compound & system & functional & remark & result \\
\hline
gas-phase reaction SiMe3(NC4H8) → SiMe2(NC4H8) + Me & NC4H8: pyrrolidino & a collision-limit estimate on PBE0-D3(BJ) & not checked against measurements & upper bound on log10(k∞/s⁻¹) at 200 °C -21.6; upper bound on log10(k∞/s⁻¹) at 300 °C -14.6; upper bound on log10(k∞/s⁻¹) at 400 °C -9.7 \\
N segregant at the O-terminated Rh(111)/SiO$_2$(0001) coincidence interface (SiO$_2$ as α-quartz) & solute on an Rh site, 1.8 Å from the interface, 0.81 nm²/solute, 13:4 matched surface cells, rotated 13.9°, SiO$_2$ strained by -1.5%/-1.5% & r2SCAN & not checked against measurements; an idealized interface, with no sites tried inside the SiO2; the solute relaxes over 1 Å off that site & solute trapping energy relative to an interstitial site in bulk Rh, negative if trapped -0.38 eV \\
reaction in which H$_2$O$_2$ in water oxidizes the gallium–arsenic bond of the GaAs model cluster Ga(OH)$_2$(H$_2$O)-AsH$_2$ & alternative path (not the lowest found) via multi-step oxidation, 4 extra explicit waters, 1 M etchant & ωB97M-V/C-PCM//B3LYP-D4 & this method missed its lab check; probably too high, as this functional overestimates saddles with a long O-O bond; the metal has fewer neighbors than in many solids, so may react far more easily than its film; the metal may hold too few waters; ωB97M-V's barriers on metals are below measured ones & ΔG‡ at 25 °C (maximum rise in G from the reactants or any prior minimum) 114.6 kJ mol⁻¹ \\
adsorbed PF$_3$ on bare Cu(111) & molecular adsorption, coverage 1.14 nm⁻² & r2SCAN+rVV10 & - & shortest adsorbate–surface P–Cu distance 2.14 Å; largest Δd(P-F) on adsorption -0.013 Å \\